LiCuNiF6 in P42nm was studied in r²SCAN+U, where its net spin moment equals 0.00 Bohr magnetons per atom.
Cs<sub>4</sub>Sc<sub>5</sub>S<sub>10</sub> in C2/m was studied in r2SCAN meta-GGA, where its net spin moment equals 0.00 Bohr magnetons per atom.
Within r²SCAN+U, FeTi<sub>2</sub>VO<sub>7</sub> in P2<sub>1</sub>/c is found to have a net spin moment of 0.00 Bohr magnetons per atom.
Cs<sub>2</sub>AgP<sub>7</sub> in P1 was studied in r2SCAN meta-GGA, where its net spin moment equals 0.00 Bohr magnetons per atom.
Within r2SCAN meta-GGA, Pa<sub>2</sub>Ir<sub>2</sub>Sn in P4/mbm is found to have a net spin moment of 0.00 Bohr magnetons per atom.
Gd<sub>2</sub>Mg<sub>8</sub>Bi<sub>7</sub> in R-3m was studied in DFT (PBE), where its net spin moment equals 0.00 Bohr magnetons per atom.
Within r²SCAN+U+rVV10, Pb<sub>2</sub>FeO<sub>3</sub>Br in P4/nmm is found to have a net spin moment of 0.00 Bohr magnetons per atom.
Cu<sub>3</sub>AuSc<sub>4</sub>O<sub>12</sub> in Pm was studied in r2SCAN meta-GGA, where its net spin moment equals 0.00 Bohr magnetons per atom.
SrMn<sub>2</sub>Sb<sub>2</sub> in P-3m1 was studied in r2SCAN meta-GGA, where its net spin moment equals 0.00 Bohr magnetons per atom.
Within r2SCAN meta-GGA, ZrIrAl in P-62m is found to have a net spin moment of 0.00 Bohr magnetons per atom.
Within r2SCAN meta-GGA, BaInSn in Imm2 is found to have a net spin moment of 0.00 Bohr magnetons per atom.
Cr<sub>2</sub>Mo<sub>2</sub>N<sub>5</sub> in I4/mmm was studied in r²SCANh, where its net spin moment equals 0.00 Bohr magnetons per atom.
Within r2SCAN meta-GGA, NbBeB in I4<sub>1</sub>md is found to have a net spin moment of 0.00 Bohr magnetons per atom.
Rb<sub>2</sub>MnF<sub>4</sub> in I4/mmm was studied in r²SCANh, where its net spin moment equals 0.00 Bohr magnetons per atom.
K4MnO3I2 in C2/m was studied in r²SCAN+rVV10, where its net spin moment equals 0.00 Bohr magnetons per atom.
Within HSE06 hybrid DFT, Rb<sub>3</sub>CuC<sub>4</sub> in I4/mmm is found to have a net spin moment of 0.00 Bohr magnetons per atom.